Sr2BiScO6 (P21/c)
functional: DFT (r2SCAN)
net magnetic moment: 0.00 μB per atom

B2LaPt2 (Fddd, #70)
functional: DFT (r2SCAN)
net magnetic moment: 0.00 μB per atom

CrCsF6Na (F-43m, #216)
functional: r2SCAN+U
remark: the magnetic order is undecided
net magnetic moment: 0.22 μB per atom

MgP4 (P41212)
functional: DFT (r2SCAN)
net magnetic moment: 0.00 μB per atom

MnO16TeTi6 (Fmmm, #69)
functional: r2SCAN+U
remark: the magnetic order is undecided
net magnetic moment: 0.00 μB per atom

Ca3CoMn2Si3 (C2/m, #12)
functional: DFT (r2SCAN)
net magnetic moment: 0.00 μB per atom

BH4NaS4 (I-4, #82)
functional: DFT (r2SCAN)
net magnetic moment: 0.00 μB per atom

rhombohedral CsGeBr3 (R3m)
functional: r2SCAN+rVV10
net magnetic moment: 0.00 μB per atom

Eu2FIO (Cmme, #67)
functional: r2SCAN+rVV10
net magnetic moment: 2.80 μB per atom

Be2VO4H (P-3m1)
functional: r2SCAN+rVV10
net magnetic moment: 0.00 μB per atom

KF (Fm-3m)
functional: r2SCAN+U
net magnetic moment: 0.00 μB per atom

CuFeS4V (P-42c, #112)
functional: DFT (r2SCAN)
net magnetic moment: 0.00 μB per atom

AsTe2Zr2 (P-3m1, #164)
functional: r2SCAN+rVV10
net magnetic moment: 0.00 μB per atom

AsMo3 (Pm-3n, #223)
functional: DFT (r2SCAN)
net magnetic moment: 0.00 μB per atom

IrOs2O6 (P42/mnm)
functional: DFT (r2SCAN)
remark: the magnetic order is undecided
net magnetic moment: 0.00 μB per atom

Pd2MnIn (Fm-3m)
functional: DFT (r2SCAN)
net magnetic moment: 1.11 μB per atom